First-principles data

With HSE06-D3(BJ)//r2SCAN+rVV10, we obtain for the etch step (*Si)GeH3 → *SiH + GeH2(g) (GeH2 leaving; once the site has reacted with 2 H2) on Si0.5Ge0.5(100)-(2×1), with one H on each dimer atom (at the Ge that starts bonded to H at 1.53, H at 1.53, H at 1.54 and Si at 2.39 Å, whose 1.53 Å bond breaks, whose 2.39 Å bond breaks, 1.22 nm² cell) (remark: r2SCAN+rVV10 missed its lab check on desorption; may include the relief of strain in an etched pit; one random arrangement of the alloy) a rxn energy (to sep. products) of 2.17 eV.

With r2SCAN, we obtain for interstitial F in amorphous InGaZnO4 of low density (5.24 g/cm³) (charge -1, as a fluoride ion, with F bonded to Zn at 1.96 Å, Zn at 2.07 Å) (remark: a learned potential made the glass) a highest local vibrational mode frequency of the defect (harmonic, frozen host) of 371 cm-1 and a Bader charge on that F atom of -0.78 e.

With ωB97X-D3(BJ), we obtain for gaseous ZnMeF⁻ (doublet, anion of: fluoro(methyl)zinc) (remark: the ion is at best metastable) a zero-point energy correction of 0.960 eV, an ω_min (harmonic) of 39 cm-1 and a highest harmonic vibrational frequency of 3114 cm-1.

Calculations on wurtzite AlN alloyed with In and Lu at 8.33% and 8.33% of the cation sites, respectively (zero stress, single Al40In4Lu4N48 SQS, monodomain state) with HSE06 (remark: not checked against measurements) yield an elastic constant C11 of 348 GPa, an elastic constant C12 of 138 GPa, an elastic constant C13 of 113 GPa, an elastic constant C33 of 326 GPa and an elastic constant C44 of 104 GPa.

With RPBE//r2SCAN+rVV10, we obtain for the removal of one surface atom as HfCl4(g) on initially clean monoclinic HfO2(-111) with 1.5 × 10¹⁴ O atoms per cm² replaced, each by 2 Cl atoms (surface unit cell of 1.31 nm²) (remark: not checked against measurements; an upper bound) a ΔE_rem (minimum over sites found, any ligands supplied by the surface) of 4.10 eV.

With LAK on r2SCAN geometries, we obtain for an O atom (bonded to 3 Ga; 3.23 Å from the defect) at an O vacancy holding two H (charge +2; as one H on metal and a hydroxyl; the missing O was bonded to 2 Ga and 2 Zn; nearest metals Ga at 1.8 Å, Zn at 2.2 Å, Ga at 2.3 Å, Zn at 2.5 Å and Ga at 3.2 Å) in amorphous ternary oxide containing gallium and zinc in a mole ratio of 5 to 1 (remark: such values missed their lab check; a learned potential made the glass) a C_Q (e²qQ/h) of ¹⁷O of 4.63 MHz.

Calculations on the reaction AlH2(N(CH3)3)* → AlH(N(CH3)3)* + H* on Al-terminated θ-CuAl2(001) with harmonic transition-state theory on rev-vdW-DF2 (remark: this method missed its lab check on barriers; the surface itself rearranges) yield a lg(k_fwd/s⁻¹) at 200 °C of 7.8, a lg(k_fwd/s⁻¹) at 300 °C of 8.8, a lg(k_fwd/s⁻¹) at 400 °C of 9.5 and a common logarithm of the rate constant of the back reaction in s⁻¹ per site, at 300 °C and unit coverages of 10.6.

Calculations on the complex formed by a F interstitial and a H interstitial (F_i–H_i) in c-diindium trioxide (most stable geometry for each charge state) with HSE06 (remark: not checked against measurements) yield a transition level ε(0/+) measured from the VBM of 0.31 eV, a pressure derivative of the (+1/0) level position above the valence-band maximum of -5 meV/GPa and a d(EC − ET)/dp, +1/0 level of 42 meV/GPa.